{"formula": "Sb3Se4", "sg": "R-3m", "case": "P substituting for Se (3-fold site), 1 in 16", "xc": "BEEF-vdW", "near-Fermi-level density of states (DOS, window half-width ≈ 0.4 eV) [states/eV per atom]": 0.337}
{"formula": "Sn7ZrPt8", "sg": "P-6m2, hexagonal", "case": "long dopant–dopant distance", "xc": "PBEsol", "near-Fermi-level density of states (DOS, window half-width ≈ 0.4 eV) [states/eV per atom]": 0.424, "pair interaction energy (negative = attractive) [eV]": 0.432}
{"formula": "Sn2Ge3", "sg": "C2/m, monoclinic", "case": "substitutional P impurity at the Ge site (P_Ge) (site 2 of 3), 1 out of 18", "xc": "LDA", "near-Fermi-level density of states (DOS, window half-width ≈ 0.4 eV) [states/eV per atom]": 0.178}
{"formula": "Ir2AuZn4", "sg": "Cmmm", "case": "neutral Ir vacancy, 28-atom cell", "xc": "HSE06", "near-Fermi-level density of states (DOS, window half-width ≈ 0.4 eV) [states/eV per atom]": 0.216}
{"formula": "Ga5CoDy", "sg": "P4/mmm, tetragonal", "case": "neutral Ga vacancy (V_Ga) (12-fold site), 28-atom host supercell", "xc": "r²SCAN", "remark": "doubtful: the cells may be in different spin or electronic states, so their differences needn't come from the stated change", "near-Fermi-level density of states (DOS, window half-width ≈ 0.4 eV) [states/eV per atom]": 0.613, "spin polarization near E_F [%]": -40.43, "cell spin magnetic moment [μ_B]": 19.38, "maximum site-projected spin moment [μ_B]": 4.817}
{"formula": "Sn4InAg15", "sg": "P4/mmm, tetragonal", "case": "neutral antisite Sn on the Ag sublattice (Sn_Ag) (site 4 of 6), 40-atom host supercell", "xc": "BEEF-vdW", "remark": "doubtful", "near-Fermi-level density of states (DOS, window half-width ≈ 0.4 eV) [states/eV per atom]": 0.344}
{"formula": "Pt2Zr2Sr", "sg": "I4/mmm, tetragonal", "case": "neutral O in an interstitial position (O_i), 25-atom host supercell", "xc": "OFR2", "near-Fermi-level density of states (DOS, window half-width ≈ 0.4 eV) [states/eV per atom]": 0.565}
{"formula": "NiRh3Mg4", "sg": "R-3m, rhombohedral", "case": "substitutional Sn impurity at the Mg site (Sn_Mg) (next to 3 Ni and 5 Rh), 1 out of 16", "xc": "PBEsol", "near-Fermi-level density of states (DOS, window half-width ≈ 0.4 eV) [states/eV per atom]": 0.518}
{"formula": "TiTa2Si2C5", "sg": "P3m1, trigonal", "xc": "TM", "near-Fermi-level density of states (DOS, window half-width ≈ 0.4 eV) [states/eV per atom]": 0.334}
{"formula": "Ti2As", "sg": "Pnma, orthorhombic", "xc": "r²SCAN+SOC", "near-Fermi-level density of states (DOS, window half-width ≈ 0.4 eV) [states/eV per atom]": 0.778}
{"formula": "Fe5Si3", "sg": "P63/mcm, hexagonal", "xc": "HISS", "near-Fermi-level density of states (DOS, window half-width ≈ 0.4 eV) [states/eV per atom]": 0.191, "spin polarization near E_F [%]": -9.71, "maximum site-projected spin moment [μ_B]": 2.623, "lab value": "ordered moment = 1.05 μB (Mn5Si3 type, for Fe, one of two inequivalent Fe sites)"}
{"formula": "PtFe3Zr8", "sg": "C222, orthorhombic", "xc": "r²SCAN-L", "near-Fermi-level density of states (DOS, window half-width ≈ 0.4 eV) [states/eV per atom]": 1.108}
{"formula": "Nb4B2SnAs", "sg": "P-6m2, hexagonal", "xc": "LDA", "near-Fermi-level density of states (DOS, window half-width ≈ 0.4 eV) [states/eV per atom]": 0.362}
{"formula": "Ir2MnTa", "sg": "P4/mmm, tetragonal", "xc": "TM", "near-Fermi-level density of states (DOS, window half-width ≈ 0.4 eV) [states/eV per atom]": 0.682, "spin polarization near E_F [%]": -34.47, "maximum site-projected spin moment [μ_B]": 2.131}
{"formula": "Hf2Mg2SbAs", "sg": "Cmcm, orthorhombic", "xc": "MS-PBEl", "near-Fermi-level density of states (DOS, window half-width ≈ 0.4 eV) [states/eV per atom]": 0.409, "mixing energy relative to MgHfSb and MgHfAs in the I4/mmm structure [meV/atom]": 20.04}
{"formula": "InSc6S4", "sg": "P21/m, monoclinic", "xc": "HSE06", "near-Fermi-level density of states (DOS, window half-width ≈ 0.4 eV) [states/eV per atom]": 0.428}
{"formula": "Sn4TaSe10", "sg": "P-3m1, trigonal", "case": "substitutional Nb impurity at the Sn site (Nb_Sn) (site 2 of 2), 1 out of 12", "xc": "rev-vdW-DF2", "near-Fermi-level density of states (DOS, window half-width ≈ 0.4 eV) [states/eV per atom]": 0.234}
{"formula": "AlTa5Si2", "sg": "I4/mcm, tetragonal", "case": "neutral antisite Ta on the Al sublattice (Ta_Al), 32-atom host supercell", "xc": "HSE06", "near-Fermi-level density of states (DOS, window half-width ≈ 0.4 eV) [states/eV per atom]": 0.271}
{"formula": "MnSe", "sg": "P4/nmm, tetragonal", "case": "substitutional Bi impurity at the Mn site (Bi_Mn), 1 out of 16", "xc": "rVV10", "near-Fermi-level density of states (DOS, window half-width ≈ 0.4 eV) [states/eV per atom]": 0.189, "spin polarization near E_F [%]": -39.74, "cell spin magnetic moment [μ_B]": 4, "maximum site-projected spin moment [μ_B]": 3.739}
{"formula": "Sn2TaS3TeSe2", "sg": "Cm, monoclinic", "xc": "rev-vdW-DF2", "remark": "doubtful: the average over energy may be far from the value at the Fermi level itself, and can even change the other way", "near-Fermi-level density of states (DOS, window half-width ≈ 0.4 eV) [states/eV per atom]": 0.380}
{"formula": "BiGa4Au3Sr2", "sg": "P-4m2, tetragonal", "case": "neutral Ga vacancy (V_Ga) (site 2 of 3), 30-atom host supercell", "xc": "v2-sregTM", "near-Fermi-level density of states (DOS, window half-width ≈ 0.4 eV) [states/eV per atom]": 0.422}
{"formula": "Pd3As", "sg": "P1, triclinic", "case": "neutral antisite As on the Pd sublattice (As_Pd) (14-fold site), 32-atom host supercell", "xc": "HSE06", "near-Fermi-level density of states (DOS, window half-width ≈ 0.4 eV) [states/eV per atom]": 0.300}
{"formula": "Ca2PtAu", "sg": "Fm-3m", "case": "Zr substituting for Ca, 1 in 16", "xc": "PBEsol", "near-Fermi-level density of states (DOS, window half-width ≈ 0.4 eV) [states/eV per atom]": 0.472}
{"formula": "Ti2GaN", "sg": "P63/mmc", "case": "Au substituting for Ga, 1 in 8", "xc": "MS1", "near-Fermi-level density of states (DOS, window half-width ≈ 0.4 eV) [states/eV per atom]": 0.403}
{"formula": "Ga4Pd4Y3", "sg": "C2/m, monoclinic", "xc": "HISS", "near-Fermi-level density of states (DOS, window half-width ≈ 0.4 eV) [states/eV per atom]": 0.411}
{"formula": "Pd5Ti3", "sg": "P4/mmm, tetragonal", "case": "substitutional Hf impurity at the Ti site (Hf_Ti) (next to 9 Pd and 5 Ti), 1 out of 12", "xc": "r²SCAN", "near-Fermi-level density of states (DOS, window half-width ≈ 0.4 eV) [states/eV per atom]": 0.670}
{"formula": "Ga2CuPd3", "sg": "C2/c, monoclinic", "case": "substitutional Ag impurity at the Cu site (Ag_Cu), 1 out of 4", "xc": "r²SCAN", "near-Fermi-level density of states (DOS, window half-width ≈ 0.4 eV) [states/eV per atom]": 0.253}
{"formula": "Sn4SbAs2", "sg": "I-42m, tetragonal", "case": "substitutional Cd impurity at the Sb site (Cd_Sb), 1 out of 5", "xc": "HSE12", "near-Fermi-level density of states (DOS, window half-width ≈ 0.4 eV) [states/eV per atom]": 0.162}
{"formula": "Pt2Ir", "sg": "P-3m1, trigonal", "xc": "LDA", "near-Fermi-level density of states (DOS, window half-width ≈ 0.4 eV) [states/eV per atom]": 1.402}
{"formula": "GaAuNi2", "sg": "P4/mmm, tetragonal", "case": "substitutional Ge impurity at the Ga site (Ge_Ga), 1 out of 8", "xc": "BEEF-vdW", "remark": "doubtful: the average over energy may be far from the value at the Fermi level itself, and can even change the other way", "near-Fermi-level density of states (DOS, window half-width ≈ 0.4 eV) [states/eV per atom]": 0.446}
{"formula": "CuV3", "sg": "Pm-3n, cubic", "xc": "r²SCAN", "near-Fermi-level density of states (DOS, window half-width ≈ 0.4 eV) [states/eV per atom]": 1.153, "spin polarization near E_F [%]": 16.38, "maximum site-projected spin moment [μ_B]": 0.380}
{"formula": "Cu2Ni3Co", "sg": "P-3m1, trigonal", "xc": "PBEsol", "near-Fermi-level density of states (DOS, window half-width ≈ 0.4 eV) [states/eV per atom]": 1.106, "spin polarization near E_F [%]": -62.67, "VRH shear modulus G [GPa]": 89.99, "Young's modulus E in the Hill approximation [GPa]": 235.6, "elastic stiffness c11 [GPa]": 359.0, "elastic stiffness c12 [GPa]": 143.9}